Simulation summary

Formula & Space group & Case & Functional & Result \\
\hline
TaNbO5 & P2/m & (100) plane strained biaxially by -1.5% & DFT (PBEsol) & maximum distance from Ta to its first-shell neighbors 2.053 Å; out-of-plane strain normal to (100) -0.027 % \\
TaNbAsP & Imm2 & (001) plane strained biaxially by +1.6% & DFT (PBE) & maximum distance from Ta to its first-shell neighbors 2.638 Å; out-of-plane strain normal to (001) -1.453 % \\